Simulation summary

[DFT (PBEsol)] MnCr2Se4 (P-1), -2% biaxial strain in the (001) plane: highest zone-centre vibration of the computed cell = 289.0 cm⁻¹, largest spin moment on one atom = 3.858 μB, energy relative to the unstrained cell = 4.926 meV/atom, mean in-plane stress, positive in tension = -2.165 GPa
[DFT (PBEsol)] AlSb (Pa-3) (remark: doubtful: differences from other cells or methods may come from unequal k-meshes, smearings or other settings): highest zone-centre vibration of the computed cell = 298.6 cm⁻¹
[MACE-MPA-0 (machine-learned potential)] Mg-Ni-Pd compound Mg₃NiPd₂ (P4/mmm): highest zone-centre vibration of the computed cell = 281.3 cm⁻¹
[r2SCAN meta-GGA] LiSi₂P₃ (Imm2): highest zone-centre vibration of the computed cell = 526.3 cm⁻¹
[HSEsol] lithium copper gallium sulfide (LiCuGa₂S₄) (I4̄): highest zone-centre vibration of the computed cell = 414.0 cm⁻¹
[PET-OMat-S (machine-learned potential)] W-Pd compound WPd₃ (Fmmm): highest zone-centre vibration of the computed cell = 229.9 cm⁻¹
[HSE06 hybrid DFT] ordered Mg₀.₇₅Hg₀.₂₅S₀.₂₅Se₀.₇₅ (Amm2): highest zone-centre vibration of the computed cell = 327.2 cm⁻¹
[r2SCAN meta-GGA] Sr₂CdB₂O₆ (C2/m): highest zone-centre vibration of the computed cell = 1267 cm⁻¹